Calculated properties

compound; symmetry; system; method; result; observed
D022 titanium trialuminide; -; at 4.5 GPa; PBEsol; "resistivity times mean free path, ρλ (in the basal plane) 13.83 10⁻¹⁶ Ω m²; resistivity times mean free path, ρλ (along c) 14.72 10⁻¹⁶ Ω m²"; -
epsilon-zirconium dihydride; -; -; PBE; "resistivity times mean free path, ρλ (in the basal plane) 20.19 10⁻¹⁶ Ω m²; resistivity times mean free path, ρλ (along c) 18.30 10⁻¹⁶ Ω m²"; -
Tl; P63/mmc; -; PBE+D3(BJ); "resistivity times mean free path, ρλ (in the basal plane) 12.84 10⁻¹⁶ Ω m²; resistivity times mean free path, ρλ (along c) 8.874 10⁻¹⁶ Ω m²"; -
CuCo3; R-3m, No. 166; -; PBE; "resistivity times mean free path, ρλ (in the basal plane) 5.774 10⁻¹⁶ Ω m²; resistivity times mean free path, ρλ (along c) 8.836 10⁻¹⁶ Ω m²"; -
MoP (molybdenum phosphide); P-6m2, No. 187; at 4.5 GPa; r2SCAN+rVV10; "resistivity times mean free path, ρλ (in the basal plane) 12.85 10⁻¹⁶ Ω m²; resistivity times mean free path, ρλ (along c) 9.089 10⁻¹⁶ Ω m²"; -
AgIn3; P-6m2, No. 187; -; PBE; "resistivity times mean free path, ρλ (in the basal plane) 9.377 10⁻¹⁶ Ω m²; resistivity times mean free path, ρλ (along c) 9.837 10⁻¹⁶ Ω m²"; -
hcp Sr; P63/mmc; -; PBE; "resistivity times mean free path, ρλ (in the basal plane) 40.23 10⁻¹⁶ Ω m²; resistivity times mean free path, ρλ (along c) 18.61 10⁻¹⁶ Ω m²"; -
NiAl (nickel monoaluminide); P-3m1, No. 164; on the lattice of TiAl; PBEsol; "resistivity times mean free path, ρλ (in the basal plane) 10.54 10⁻¹⁶ Ω m²; resistivity times mean free path, ρλ (along c) 9.180 10⁻¹⁶ Ω m²"; -
alpha-titanium; P6_3/mmc, No. 194; -; LDA (VWN); "resistivity times mean free path, ρλ (in the basal plane) 12.25 10⁻¹⁶ Ω m²; resistivity times mean free path, ρλ (along c) 9.684 10⁻¹⁶ Ω m²"; -
YAu2; I4/mmm, No. 139; -; PBE; "resistivity times mean free path, ρλ (in the basal plane) 17.57 10⁻¹⁶ Ω m²; resistivity times mean free path, ρλ (along c) 13.64 10⁻¹⁶ Ω m²"; -
TiAl3-type TaPd3; -; -; PBEsol; "resistivity times mean free path, ρλ (in the basal plane) 13.91 10⁻¹⁶ Ω m²; resistivity times mean free path, ρλ (along c) 16.83 10⁻¹⁶ Ω m²"; -
Rh3Al; P-6m2, No. 187; on the lattice of Co3Al; PBEsol; "resistivity times mean free path, ρλ (in the basal plane) 5.316 10⁻¹⁶ Ω m²; resistivity times mean free path, ρλ (along c) 10.28 10⁻¹⁶ Ω m²"; -
VNbC2; P-6m2, No. 187; -; PBEsol; "resistivity times mean free path, ρλ (in the basal plane) 10.64 10⁻¹⁶ Ω m²; resistivity times mean free path, ρλ (along c) 5.659 10⁻¹⁶ Ω m²"; -
NiCu2Zn; P4/mmm, No. 123; at 1.5 GPa; PBEsol; "resistivity times mean free path, ρλ (in the basal plane) 9.416 10⁻¹⁶ Ω m²; resistivity times mean free path, ρλ (along c) 18.33 10⁻¹⁶ Ω m²"; -
hcp technetium; P6_3/mmc, No. 194; -; PBE; "resistivity times mean free path, ρλ (in the basal plane) 5.659 10⁻¹⁶ Ω m²; resistivity times mean free path, ρλ (along c) 3.887 10⁻¹⁶ Ω m²; Poisson's ratio (Hill average) 0.298; longitudinal speed of sound in a polycrystal 6.594 km/s; transverse speed of sound in a polycrystal 3.540 km/s; elastic Debye temperature 483.6 K"; Poisson's ratio 0.31 (hcp), longitudinal speed of sound 6220 m/s (hcp, polycrystal, 298 K), transverse speed of sound 3270 m/s (hcp, polycrystal, 298 K), Debye temperature 411 K (A3)
RuRhNi; P3m1, No. 156; on the lattice of RuCoNi; PBE; "resistivity times mean free path, ρλ (in the basal plane) 4.094 10⁻¹⁶ Ω m²; resistivity times mean free path, ρλ (along c) 5.340 10⁻¹⁶ Ω m²"; -